Calculated properties

formula	symmetry	method	electronic DOS in a window of about ±0.4 eV centered on the Fermi energy [states/eV per atom]
PtCo<sub>2</sub>Ni<sub>2</sub>Si<sub>10</sub>	No. 160	DFT-r2SCAN	0.166